Computed values

r²SCAN on r²SCAN+rVV10 geometries run on α-quartz SiO2(0001) with 9.7 geminal silanols per nm², intact adsorbed TiF4, coverage 0.70 per nm² finished: ΔE_vac (adsorbate-covered minus adsorbate-free surface) = 0.59 eV
transition-state theory on HSE06-D3(BJ)//r²SCAN+rVV10 run on hydroxylated monoclinic HfO2(-111), with 2.3 terminal OH and 2.3 bridging OH per nm², reaction O-H* + SiH(NMe2)3 → O-SiH(NMe2)2* + HNMe2 (first ligand exchange), 1.31 nm² cell (remark: r2SCAN+rVV10 missed its lab check on barriers; a higher saddle may lie on the way) finished: log10(k/s⁻¹) from the adsorbed state at 100 °C = 6.2, log10(k/s⁻¹) from the adsorbed state at 200 °C = 7.5, log10(k/s⁻¹) from the adsorbed state at 300 °C = 8.3, log10(k/s⁻¹) from the adsorbed state at 400 °C = 8.9
DD-PBE0 run on interstitial fluorine in amorphous indium gallium zinc oxide (In:Ga:Zn = 1:4:1), at a site where it rests at charge -1 as a fluoride ion, with F bonded to Ga at 1.88 Å, In at 2.18 Å, Fermi level at the conduction band minimum, against ½F2 (remark: a learned potential made the glass; not checked against measurements; one site in one model) finished: formation energy in charge state -1 = -4.38 eV
HSE06 run on C [Fd3̄m], sulfur–nitrogen complex (S(C)–N(C)), charge 0, spin 1/2, about Cs symmetry, nucleus: S with 3 C at 1.67 to 1.77 Å, part of the defect and with the most spin (remark: this charge is never the stable one; the isotropic part lacks core polarization) finished: isotropic component of the sulfur-33 hyperfine interaction = 5.27 MHz, ³³S anisotropic hf interaction constant b (A_parallel = a_iso + 2b) = 22.3 MHz
PBEsol run on Si diffusion along the Σ7 (321)[-111] symmetric tilt grain boundary in bcc W (remark: the same calculation in r2SCAN missed its lab check) finished: segregation energy from the energetically most favorable site in bulk tungsten (negative if exothermic) = -1.21 eV
HSE06 run on theta-Al₂O₃, silicon atom occupying an aluminum lattice site, charge 0, spin 1/2, on the Al site with 4 O at a mean 1.77 Å, about C1 symmetry, nucleus: O with 1 Si at 1.70 Å and 2 Al at 1.82 to 1.83 Å, 1.7 Å from the atom with the most spin (remark: this charge is never the stable one) finished: isotropic ¹⁷O HFCC = -170 MHz, ¹⁷O dipolar hyperfine coupling T (A∥ = a_iso + 2T) = -14.7 MHz, e²qQ/h for ¹⁷O = 3.77 MHz, EFG asymmetry (V_xx − V_yy)/V_zz = 0.77, site spin magnetisation (Voronoi-cell integration) = 0.104 electrons, integrated s spin density inside the atomic PAW sphere = 0.018 electrons
G0W0@ωB97X-D3(BJ)//ωB97X-D3(BJ) run on gaseous SiMe2(iPr), name: isopropyldimethylsilicon (remark: not checked against measurements) finished: BE of occupied level 1 (levels counted from the highest, degeneracies grouped) = 7.5 eV, BE of occupied level 2 (levels counted from the highest, degeneracies grouped) = 10.0 eV, BE of occupied level 3 (levels counted from the highest, degeneracies grouped) = 10.2 eV, BE of occupied level 4 (levels counted from the highest, degeneracies grouped) = 11.0 eV, BE of occupied level 5 (levels counted from the highest, degeneracies grouped) = 12.2 eV, BE of occupied level 6 (levels counted from the highest, degeneracies grouped) = 13.7 eV
DD-r²SCAN + one-dimensional multiphonon theory with HSE06 coupling run on wurtzite ZnO [P6₃mc], hydrogen–nitrogen complex (Hᵢ–N(O)), net spin 1 μB at charge +1 and 0 μB at charge 0, in a metastable form at charge 0 (remark: the carrier changes its orbital on the way; one vibration describes it poorly; other routes probably dominate; such values missed their lab check badly, and real capture can be far faster) finished: direct nonradiative multiphonon electron capture cross section at T = 300 K, initial charge state +1 = 7.2e-24 cm²
rev-vdW-DF2 run on Ir(hfac)(CO)₂* → Ir(hfac)(CO)* + CO* on Ir(111) with 15.5 Zn atoms nm⁻² preadsorbed, 1.61 nm² cell, hfac: hexafluoroacetylacetonate (remark: this method missed its lab check on clean surfaces' barriers) finished: activation energy from the adsorbed reactant = 1.28 eV, apparent activation barrier, referenced to the gas-phase reactant = 0.19 eV
r2SCAN run on Hf [P6₃/mmc], iridium interstitial migration finished: magnetic moment of Ir at the transition state = 0 μB, defect relaxation volume in the saddle-point configuration = 21.2 Å3, minimum Ir-Hf distance at the transition state = 2.41 Å
r²SCAN-D4/SMD//B3LYP-D4 run on Si-Si bond cleavage in SiH₂(SiH₃)-SiH₃ (a cluster model of silicon) by F⁻ in aqueous solution, 4 further explicit waters, etchant at 1 mol/L, associative path (remark: this method missed its lab check) finished: activation free energy at 25 °C (largest rise from the reactants or any earlier minimum) = 112.4 kJ/mol, log₁₀(k_TST/s⁻¹) per bond (25 °C, [etchant] = 1 M) = -6.9
rev-vdW-DF2 run on transition state for H diffusion into Rh(100), the most weakly bound atom of an adsorbed layer of 15.5 H atoms/nm² (9 per cell), with the others left on the surface, between its most stable site on the surface and that up to 2.15 Å deep finished: maximum displacement of a substrate atom due to all H atoms in the supercell = 0.37 Å, E_strain of the host lattice (whole cell, due to all H atoms) = 0.57 eV
CCSD(T)//ωB97X-D3(BJ) run on gaseous Co(NMe2)2, name: bis(dimethylamido)cobalt (remark: not checked against measurements; spin-contaminated; not a one-electron transition, so may not be a spectrum's first strong band) finished: E(neutral) − E(anion) with both at the neutral equilibrium geometry = 1.08 eV, vertical detachment energy of the anion = 1.22 eV
r²SCAN-D4/SMD//B3LYP-D4 run on the aqueous oxidation of the Si-Ge bond of Si(GeH3)(OH)F-GeH3 (a cluster model of SiGe) by H2O2, 3 further explicit waters, etchant at 1 mol/L, multistep oxidation (remark: this method missed its lab check; in ωB97M-V/SMD it lies below a neighboring minimum, so is no barrier from that side) finished: ΔG_TS1 referenced to the separate reactants (Si–O bond making and H transfer, T = 25 °C) = 30.9 kJ/mol
harmonic transition-state theory on RPBE//rev-vdW-DF2 run on the reaction SiH4* → SiH3* + H* on Ni/Si-terminated NiSi(111) precovered with 6.9 Cl per nm², 1.16 nm² cell (remark: the layer rearranges into a higher form than its reference, and a lower one may exist) finished: log10 of the reverse rate constant in s⁻¹ at 300 °C, per site at unit coverages = 8.9
r2SCAN run on RuSi [Pm3̄m], in shear on (110) along [1-10], other stresses relaxed finished: d(Ru–Ru) (most elongated Ru–Ru bond, shear strain γ = 0%) = 2.913 Å, d(Ru–Ru) (most elongated Ru–Ru bond, shear strain γ = 1.4%) = 2.934 Å, d(Ru–Ru) (most elongated Ru–Ru bond, shear strain γ = 3.5%) = 2.966 Å, d(Ru–Ru) (most elongated Ru–Ru bond, shear strain γ = 7%) = 3.023 Å, d(Ru–Ru) (most elongated Ru–Ru bond, shear strain γ = 10.5%) = 3.085 Å
r2SCAN run on ZB GaAs, vacancy–silicon complex (V(Ga)–Si(Ga)), in its lowest form at each charge finished: charge-state -2 relaxation volume, Fermi level pinned to the valence band edge = -18.2 Å3, relaxation volume ΔV_rel of the -2 charge state, Fermi energy at the conduction band edge = -53.6 Å3, lower bound over defect orientations of the formation energy change per unit tensile biaxial strain in the (001) plane, charge -2, Fermi level at VBM = 82 meV/%, maximum dE_f/dε over defect orientations for biaxial tensile strain in the (001) plane, q = -2, E_F at the VBM = 100 meV/%, dE_f/dε for uniaxial stress ∥ [110] (ε > 0 in tension, q = -2, E_F = E_VBM, min. over orientations) = 35 meV/%, max. dE_f/dε over orientations (uniaxial stress ∥ [110], tensile ε > 0, q = -2, E_F = E_VBM) = 50 meV/%
r²SCAN+rVV10 run on gold (100) surface, bare before adsorption, with 0.7 × 10¹⁴ Cl atoms/cm² adsorbed, 1.34 nm² cell (remark: from a provisional projection) finished: mean ICOHP for Cl-Au pairs where the added Cl binds to 2 Au = -1.50 eV, average Cl–Au ICOBI of added Cl atoms coordinated to 2 Au = 0.23
RPBE on r²SCAN+rVV10 geometries run on Pt(111)/wz-AlN(0001)/Pt(111) heterostructure under short-circuit conditions, 8 cation planes thick, fcc Pt strained to fit the film, abrupt single-domain model, with 1/3 N added for each outermost cation at its top interface, polarized away from the top interface (remark: not checked against measurements; an electrode reconstructed; an electrode reconstructed in the reference capacitor) finished: shift in the top-electrode electron injection barrier, referenced to the stoichiometric interface = -0.83 eV
PBEsol on HSE06 geometries run on hexagonal La₂O₃ [P3̄m1], zinc atom occupying a lanthanum lattice site, charge +2, spin 3/2, about C3v symmetry, nucleus: Zn with 4 O at 2.00 to 2.06 Å, part of the defect, 3.36 Å from the atom with the most spin (remark: a lower, rearranged state exists; the ground state is unsure) finished: ⁶⁷Zn quadrupolar coupling constant C_Q = 18.9 MHz, site spin magnetisation (Voronoi-cell integration) = -0.006 electrons
r2SCAN run on In-Ga-O in the amorphous phase (In:Ga at. ratio 2:1), In atom (bonded to 5 O at 2.06 to 2.27 Å), defect-free, quenched sample 5 (remark: such values missed their lab check, which had only other elements; a learned potential made the glass) finished: ¹¹⁵In quadrupole coupling C_Q (eQV_zz/h) = 117 MHz, electric-field-gradient (EFG) asymmetry η = 0.85
rev-vdW-DF2 with spin-orbit coupling run on bilayer of WSiGeN4 (N-Si-N-W-N-Ge-N from the bottom) on MoSi2N4 in AbBcBbA BcCaCcB stacking, sites lettered from the bottom, anions in capitals, strained to a common lattice (remark: not checked against measurements) finished: valence band maximum at the Γ point with respect to the top-surface vacuum level = -5.832 eV, proportion of the valence-band-edge state localised in layer 1 from the bottom = 36 %, proportion of the valence-band-edge state localised in layer 2 from the bottom = 64 %, K-valley conduction band edge E_c relative to the vacuum level on the upper side = -4.347 eV, CBM weight on layer 1 from the bottom = 100 %, CBM weight on layer 2 from the bottom = 0.00 %
PW6B95-D3(BJ)//ωB97X-D3(BJ) run on gas-phase insertion SiH(N(CH3)2)3 + SiCl2 → CH3N(CH3)Si(N(CH3)2)(SiHCl2)N(CH3)CH3 finished: heat of reaction ΔH at 298 K = -146.3 kJ/mol
DD-RSH-CAM run on ZrSiO₄ [I4₁/amd], cobalt interstitial defect (remark: a lower state may be missing; the carriers may be the host's own; a charge may not be stable; this method missed its lab check) finished: highest stable charge q = 4 e